BaPbSr2Hf4O12 [I4/mmm, No. 139]; GGA-PBEsol; calculated band gap: 3.35 eV
wurtzite gallium(III) nitride; HSE06@PBE; calculated band gap: 2.93 eV [observed: band gap 3.39 eV (bulk)]
barium titanium oxide (BaTiO3) [Pm-3m, No. 221], lattice fixed to that of PbTiO3; GW (G₀W₀@PBE); calculated band gap: 3.23 eV [observed: unstrained BaTiO3 (Pm-3m): band gap 3.41 eV (thermal gap from high-temperature equilibrium conductivity (above 600 C), conductivity minimum vs PO2)]
HfSiC2 [R3m, No. 160]; HSE06@PBE; calculated band gap: 2.07 eV
GaAlSb2 [Cm, No. 8], +3.6% [100] uniaxial strain; GGA-PBEsol; calculated band gap: 0.39 eV
Pb5S2Se3 [C2/m, No. 12]; HSE; calculated band gap: 0.87 eV
Ge5Si7 [P3m1, No. 156], -1.5% biaxial strain in (10-10), no Poisson relaxation; GFN1-xTB (tight binding) (remark: doubtful: the gap is so narrow that the bands may be crossed or inverted); calculated band gap: 0.08 eV
zinc-blende gallium(III) arsenide; GW (G₀W₀@PBE); calculated band gap: 0.97 eV [observed: band gap 1.4 eV (zincblende)]
Zn4S3Se [P3m1, No. 156]; GGA-PBEsol; calculated band gap: 1.56 eV
GeSiO4 [Cmmm]; HSE03; calculated band gap: 4.41 eV
YScInN3 [I4mm], +2% biaxial strain in the (100) plane; HSE03; calculated band gap: 1.45 eV
YGaSc2In2N6 [C2, No. 5], 2 GPa; HSE03; calculated band gap: 2.56 eV